formula	space group	case	functional	remark	result
tetragonal U$_{2}$O$_{2}$Te	I4/mmm, tetragonal	(101) face, 7.4 Å film	vdW-DF2	doubtful	density of states within about 0.2 eV of the Fermi level 0.915 states/eV per atom; spin polarisation near the Fermi level 90.65 %
Fe$_{2}$CaSiP	-	film with its surfaces parallel to the (100) planes, about 8 Å thick, with Ba for the outermost Ca	DFT-r2SCAN	doubtful: the cell isn't fully relaxed	density of states within about 0.2 eV of the Fermi level 0.531 states/eV per atom; spin polarisation near the Fermi level -27.57 %; largest spin moment on one atom 2.440 μB
monoclinic V$_{2}$Ta$_{2}$C$_{3}$	C2/m, monoclinic	(001) face, 14.9 Å film	DFT-r2SCAN	-	density of states within about 0.2 eV of the Fermi level 0.487 states/eV per atom
monoclinic MoV$_{2}$S$_{6}$	C2/m, monoclinic	-	HSE12s	-	density of states within about 0.2 eV of the Fermi level 0.223 states/eV per atom
monoclinic Bi$_{2}$Pd$_{4}$Ca$_{3}$	C2/m, monoclinic	(001) face, 8.9 Å film	DFT-r2SCAN	-	density of states within about 0.2 eV of the Fermi level 0.316 states/eV per atom
trigonal Cu$_{2}$Ni$_{3}$Ru	P3m1, trigonal	(11$\bar{2}$0) face, 3.8 Å film	DFT-r2SCAN	-	density of states within about 0.2 eV of the Fermi level 0.793 states/eV per atom; spin polarisation near the Fermi level -50.38 %; largest spin moment on one atom 1.551 μB
Pt2Ni5Ga2	C2/m	-	WC	-	density of states within about 0.2 eV of the Fermi level 1.163 states/eV per atom
rhombohedral In$_{2}$Au$_{4}$Sb	R$\bar{3}$m, rhombohedral	(10$\bar{1}$1) face, 9.4 Å film	DFT-PBEsol	-	density of states within about 0.2 eV of the Fermi level 0.396 states/eV per atom
tetragonal NbYAsO	P4/nmm, tetragonal	-	HISS	-	density of states within about 0.2 eV of the Fermi level 0.416 states/eV per atom
Ti4InGeC2	P-6m2	-	HISS	-	density of states within about 0.2 eV of the Fermi level 0.313 states/eV per atom
RhCoCuAl3	Amm2	(010) surface, 4.1 Å film	DFT-HSE06	-	density of states within about 0.2 eV of the Fermi level 0.432 states/eV per atom
Pt$_{2}$MgCa$_{2}$	-	film with its surfaces parallel to the (100) planes, about 9 Å thick, with Sr for the outermost Ca	optB88-vdW	doubtful	density of states within about 0.2 eV of the Fermi level 0.461 states/eV per atom
CaPt2GeSi	P4/nmm	(100) surface, 6.4 Å film	DFT-PBEsol	-	density of states within about 0.2 eV of the Fermi level 0.556 states/eV per atom
GaFeSc$_{4}$	-	film with its surfaces parallel to the (010) planes, about 12 Å thick (on the ordered crystal's own axes), with Mg for the outermost Sc	DFT-PBEsol	-	density of states within about 0.2 eV of the Fermi level 1.090 states/eV per atom
rhombohedral W$_{6}$V$_{7}$	R$\bar{3}$m, rhombohedral	(10$\bar{1}$1) face, 4.2 Å film	SG4	-	density of states within about 0.2 eV of the Fermi level 1.577 states/eV per atom
tetragonal ordered Mg$_{0.5}$Zn$_{0.5}$Pd	P4/mmm, tetragonal	(110) face, 8.3 Å film	DFT (LDA)	doubtful	density of states within about 0.2 eV of the Fermi level 0.344 states/eV per atom